DFT-PBEsol predicts that BaPdNiGa (#160) has a calculated E<sub>g</sub> of 0.00 eV.
hybrid DFT (HSE06) gives Ga<sub>4</sub>Sb<sub>3</sub>P (#215) (ε_[111] = -3%, uniaxial) a calculated E<sub>g</sub> of 0.35 eV.
OFR2 predicts that TiVGe (I4/mmm) (+1% uniaxial strain along [100]) has a calculated E<sub>g</sub> of 0.00 eV.
WC gives Al<sub>4</sub>GaN<sub>5</sub> (#71) ((001)-plane biaxial strain: -1.2%) a calculated E<sub>g</sub> of 3.07 eV.
HISS predicts that Sn<sub>2</sub>PbGeSe<sub>2</sub>Te<sub>2</sub> (#6) ((001)-plane biaxial strain: -0.8%) has a calculated E<sub>g</sub> of 0.46 eV.
hybrid DFT (HSE06) gives InAl<sub>2</sub>P<sub>2</sub>Bi (#156) a calculated E<sub>g</sub> of 0.00 eV.
DFT (r2SCAN) gives Cd<sub>3</sub>ZnTe<sub>3</sub>S (#25) a calculated E<sub>g</sub> of 0.85 eV.
HSE12s gives Y3Hg2In (P4/mmm) a calculated E<sub>g</sub> of 0.00 eV.
DFT-PBEsol gives Nb2Pd (Fmmm) (-0.5% biaxial strain in the (100) plane) a calculated E<sub>g</sub> of 0.00 eV.
HSEsol+SOC predicts that W<sub>2</sub>TiMoSe<sub>8</sub> (#25) has a calculated E<sub>g</sub> of 0.00 eV.
hybrid DFT (HSE06) predicts that Li2CdSiSe3Te (Cm) has a calculated E<sub>g</sub> of 2.33 eV.
hybrid DFT (HSE06) gives LaN (lanthanum mononitride) (#194) a calculated E<sub>g</sub> of 0.58 eV.